First-principles data

AuIn4Pd (space group P4/mmm, #123), neutral B(i), 24-atom cell, from the pure elements by r2SCAN-L (remark: doubtful: it includes the strain energy of another functional's geometry) → defect formation enthalpy ΔHf 2.9 eV
C3Ge2N3Zr8 (space group P-3m1, #164), neutral Ge(N) (site 2 of 2), 48-atom cell, from the pure elements by HSE06 (remark: doubtful: it includes the strain energy of another functional's geometry) → defect formation enthalpy ΔHf 4.3 eV
Al3Ge2Mg3Zn (space group P31m, #157), neutral Mg(i), 27-atom cell, from the pure elements by HSE06 (remark: doubtful: it includes the strain energy of another functional's geometry) → defect formation enthalpy ΔHf 3.2 eV
Al8Cu2MoW (space group P312, #149), neutral Mo(Cu) (next to 9 Al and 3 W), 36-atom cell, from the pure elements by r2SCAN → defect formation enthalpy ΔHf -1.7 eV
AgCaCuY (space group F-43m, #216), neutral Ca(Y), 32-atom cell, from the pure elements by mBEEF (remark: doubtful: it includes the strain energy of another functional's geometry) → defect formation enthalpy ΔHf 0.2 eV
AlAu2Pd3 (space group C2/m, #12), neutral V(Au) (site 3 of 3), 36-atom cell, from the pure elements by BLYP (remark: doubtful: it includes the strain energy of another functional's geometry) → defect formation enthalpy ΔHf 0.3 eV
K2Te5 (space group C2/m, #12), neutral Cu(i), 28-atom cell, K-rich by PET-OMat-S (machine-learned potential) → defect formation enthalpy ΔHf 0.4 eV
Sc5Ga2Si (space group Fmmm), neutral Ga interstitial, 32-atom cell, from the pure elements by r2SCAN → defect formation enthalpy ΔHf 0.9 eV
GeTe3Ti, neutral Te(Ti) in a sheet, 30-atom cell, from the pure elements by r2SCAN (remark: doubtful: the cells may be in different spin or electronic states, so their differences needn't come from the stated change) → defect formation enthalpy ΔHf 2.2 eV
Al2Ir2MnNiTi2 (space group P-4m2, #115), neutral V(Ir) (site 1 of 2), 32-atom cell, from the pure elements by PBEsol → defect formation enthalpy ΔHf 3.2 eV
MgTiPtPd (space group F-43m), neutral Pt-on-Mg antisite, 32-atom cell, from the pure elements by HSE06 (remark: doubtful: it includes the strain energy of another functional's geometry) → defect formation enthalpy ΔHf 0.2 eV
GeKLaS4 (space group P21, #4), neutral Ge(S) (site 3 of 4), 28-atom cell, from the pure elements by r2SCAN → defect formation enthalpy ΔHf 4.1 eV
Ca3Pd2 (space group P4/mbm, #127), neutral V(Ca) (6-fold site), 30-atom cell, Ca-rich by PBEsol → defect formation enthalpy ΔHf 2.7 eV
AlInN8Sc6 (space group Cm, #8), neutral V(Sc) (site 4 of 6), 32-atom cell, from the pure elements by vdW-DF3-opt2 (remark: doubtful: it includes the strain energy of another functional's geometry) → defect formation enthalpy ΔHf 9.3 eV
Al4As6GaIn (space group P3m1, #156), neutral V(Ga), 48-atom cell, from the pure elements by r2SCAN (remark: doubtful) → defect formation enthalpy ΔHf 3.7 eV
AlAsGa5Sb5 (space group Pm, #6), neutral F(i), 24-atom cell, from the pure elements by r2SCAN+D3(BJ) (remark: doubtful: it includes the strain energy of another functional's geometry) → defect formation enthalpy ΔHf -2.4 eV
Ir7Zn (space group Fm-3m, #225), neutral Ir(Zn), 32-atom cell, Ir-rich by HSE06 (remark: doubtful: it includes the strain energy of another functional's geometry) → defect formation enthalpy ΔHf 0.1 eV
BiCo2GaNb2 (space group I-42d, #122), neutral V(Co), 24-atom cell, from the pure elements by r2SCAN → defect formation enthalpy ΔHf 2.4 eV
Al3N2O6Sc3 (space group C2/m, #12), neutral V(Sc) (6-fold site), 28-atom cell, from the pure elements by HSE06 → defect formation enthalpy ΔHf 10.4 eV
Cu8P (space group I4/mmm, #139), neutral P(Cu) (next to 10 Cu and 2 P), 27-atom cell, P-rich by PBEsol → defect formation enthalpy ΔHf 0.1 eV
Sc3RhGa2 (space group P4/mmm), neutral Sc-on-Rh antisite, 24-atom cell, from the pure elements by r2SCAN → defect formation enthalpy ΔHf 3.0 eV
Cs2TcBr4I2 (space group I4/mmm), neutral I vacancy, 36-atom cell, from the pure elements by r2SCAN (remark: doubtful: a missing or small moment may come from starting with too little spin, or none) → defect formation enthalpy ΔHf 0.8 eV
AlBa4Zn (space group P4/mmm, #123), neutral Al(i), 24-atom cell, from the pure elements by PBEsol → defect formation enthalpy ΔHf 0.5 eV
GaAlAs2 (space group Pm), neutral As interstitial, 48-atom cell, from the pure elements by PET-OMat-S (machine-learned potential) → defect formation enthalpy ΔHf 3.0 eV